## Sn2ZrPtTe2S2Se4, 2D form
optB88-vdW results
remark: doubtful: it includes the strain energy of another functional's geometry
mixing energy relative to isostructural SnPtTeSSe2 and SnZrTeSSe2 sheets: 19.87 meV atom⁻¹